DFT results

* NiSc2Si (110) (Fm-3m), non-spin-polarized: r²SCAN+rVV10 work function 3.5 eV
* Mo2NbTi2 (11-26) (R-3m): DFT-r2SCAN work function 3.8 eV
* PtMg2Sc (001) (Cmcm): DFT-r2SCAN work function 3.1 eV
* WAlB (Cmcm), (150) surface: DFT-r2SCAN work function 4.6 eV
* L12 AuPd3 (221) (Pm-3m): DFT-r2SCAN work function 5.0 eV
* Rh2NiMg3 (110) (Cmmm), non-spin-polarized: DFT-r2SCAN work function 3.9 eV
* Ga3ZnTi5 (0001) (P63/mcm): DFT-r2SCAN work function 3.6 eV
* Sn2CaBa (130) (Cmcm): DFT-r2SCAN work function 2.5 eV
* RuZr5Sb2 (100) (Pbcn): DFT-PBEsol work function 3.9 eV
* GaMnIr2 (111) (Fm-3m): DFT-r2SCAN work function 4.9 eV
* RuNi2La4 (100) (I-42d), non-spin-polarized: DFT-r2SCAN work function 2.5 eV
* Pd7Se2 (10-4) (P21/c): r²SCAN+rVV10 work function 5.0 eV
* A15 AuZr3 (211) (Pm-3n): DFT-r2SCAN work function 3.6 eV
* Cr4CaC4 (100) (I4/m): r²SCAN+rVV10 work function 2.7 eV
* CeB4 (221) (P4/mbm): r²SCAN+rVV10 work function 3.5 eV
* NdFeRu (Imma), (001) surface: r²SCAN+rVV10 work function 3.2 eV
* HfRhCu2 (F-43m), (210) surface: r²SCAN+rVV10 work function 4.2 eV
* Sc5GeTe5 (001) (C2/m): r²SCAN+rVV10 work function 4.5 eV
* NbTa2 (01-11) (P-3m1): DFT-r2SCAN work function 4.8 eV
* RuZnO4 (11-1) (P2/c): DFT-r2SCAN work function 6.6 eV
* BiZnNi (210) (F-43m), non-spin-polarized: DFT-r2SCAN work function 4.3 eV
* Pd4S (102) (P-421c): DFT-r2SCAN work function 5.0 eV
* Pd7MnGe2 (100) (I4/mmm): DFT-r2SCAN work function 4.6 eV
* CoGe2 (311) (Cmce), non-spin-polarized: DFT-PBEsol work function 4.7 eV